DFT results

According to r2SCAN, the (210) surface plane of orthorhombic BaVO₃Br (space group Pnma, #62) has a surface formation energy of 0.35 J/m^2.